Crystal, Space group, Case, Theory, Remark, Result
Ge5Se6, C2/m, "neutral Ge vacancy (site 1 of 3), 33-atom cell, Ge-rich", SG4, doubtful: it includes the strain energy of another functional's geometry, E_f 1.13 eV
Ta3W4Mo, P4/mmm, "Bi substituting for Ta (site 2 of 2), 1 in 12", r2SCAN+SOC, -, "near-Fermi-level density of states (DOS, window half-width ≈ 0.4 eV) 0.542 states/eV per atom"
ordered GaP0.2Sb0.8(100) surface, Imm2, film thickness 6.3 Å, GGA-PBEsol, -, VBM depth below vacuum 4.79 eV
AuIn2, I4/mcm, -, PET-OMat-S (machine-learned potential), doubtful: it relaxed to a cell whose proportions differ from the given one's by over 8%, K0 53 GPa